DFT results

formula; symmetry; method; mean Bader basin volume V_Bader of La [Å3]; mean Bader basin volume V_Bader of Co [Å3]; mean Bader basin volume V_Bader of Ga [Å3]; mean Bader basin volume V_Bader of Sn [Å3]
La3CoGa3Sn2; P-62m; DFT-r2SCAN; 23.7; 17.6; 21.8; 33.2